FeCoB in Ima2 ((001)-plane biaxial strain: -2%) was studied in DFT-PBE (remark: doubtful), where its elastic strain energy equals 10.88 meV/atom.